## hafnon (HfSiO4), zinc dopant on a hafnium site (Zn_Hf), charge -1, spin 1/2, about Cs symmetry, nucleus: O with 1 Si at 1.62 Å, 1 Hf at 2.16 Å and 1 Zn at 2.16 Å, 2.59 Å from the atom with the most spin
r2SCAN on HSE06 geometries results
remark: this charge is never the stable one; in a test radical the isotropic part was over 25% off the all-electron value
¹⁷O hyperfine coupling (Axx + Ayy + Azz)/3: -7.41 MHz
axial component of the ¹⁷O hyperfine tensor, (A∥ − A_iso)/2: -3.81 MHz